Si0.5Ge0.5(100)-(2×1), with one H on each dimer atom, etch step (*Ge)(*Si)Si(OH)2 + H2O(g) + H2O(g) → (*Ge)Si(OH)3 + *SiH + H2O(g) (H2O breaking the Si-Si back bond, with a second H2O as the proton's relay; once the site has reacted with 1 H2O), at the Si that starts bonded to O at 1.64, O at 1.65, Si at 2.36 and Ge at 2.41 Å, whose 2.36 Å bond breaks, 1.22 nm² cell; rev-vdW-DF2//r2SCAN+rVV10 (remark: not checked against measurements; one random arrangement of the alloy; other bonds change too); E(separated products) − E(separated reactants) -0.72 eV; reaction energy ΔEr (free reactants to adsorbed products, desorption excluded) -1.95 eV; desorption energy E_des of the volatile product 1.23 eV
the reaction Mo(N(CH3)2)4* + H* → Mo(N(CH3)2)3* + HN(CH3)2* on Si-terminated hexagonal MoSi2(10-11); RPBE//rev-vdW-DF2 (remark: this method puts whole depositions too far uphill); reaction energy with each species adsorbed separately -1.50 eV